DFT results

## clean TiN (100) facet, reaction [C6H5O3P]H* + Ru(EtCp)2 → [C6H5O3P]Ru(EtCp)* + EtCpH (Ru(EtCp)2 = bis(ethylcyclopentadienyl)ruthenium) at a full inhibitor layer of phenylphosphonic acid (bound by PhPO3H2 → PC6H6O3* + ½ H2; 4.5 per nm²), 1.78 nm² slab cell, gas phase at 10 Pa
transition-state theory on r2SCAN+rVV10 results
remark: not checked against measurements; from a constrained structure, not a true saddle; its electronic state is in doubt; with estimated vibrations
log₁₀ of the Arrhenius prefactor for the surface reaction starting from the adsorbed state, in s⁻¹, at 250 °C: 13.5
base-10 logarithm of the unimolecular rate constant from the adsorbed state in s⁻¹ at 250 °C: -53.8